AlCo3Fe2 in P-3m1 | PET-OMat-S (machine-learned potential) | VRH shear modulus G 93.96 GPa | modulus of elasticity (Hill average) 241.4 GPa | largest normal-mode wavenumber at the simulation cell's Brillouin-zone center 349.0 cm^-1 | enthalpy of mixing ΔH_mix from the Pm-3m end members CoAl and CoFe -8.048 meV atom⁻¹ | Poisson's ratio (Hill) 0.284 | speed of sound (longitudinal, polycrystalline) 6.431 km/s